DFT results

transition-state theory on r2SCAN+rVV10 predicts that the reaction Ru(CO)3(tmm·H)* + H2 → Ru(CO)2(tmm·H)(H2)* + CO on O-bound Ru(CO)3(TMM·H) complex from the reaction of Ru(TMM)(CO)3 (TMM = trimethylenemethane) with surface O-H on amorphous SiO2 having 4.1 OH per nm² (1.45 nm² supercell, gas pressure 10 Pa) (remark: not checked against measurements; a lower path may exist; one patch of a glass that a learned potential made; the ligand could probably leave far faster unaided; the slab has a lower form; with estimated vibrations) has a common logarithm of the net per-site reaction rate in s⁻¹ at 150 °C, competition from other reactions ignored of -15.4, a common logarithm of the net per-site reaction rate in s⁻¹ at 250 °C, competition from other reactions ignored of -11.7, a common logarithm of the net per-site reaction rate in s⁻¹ at 350 °C, competition from other reactions ignored of -9.3 and a common logarithm of the net per-site reaction rate in s⁻¹ at 450 °C, competition from other reactions ignored of -7.5.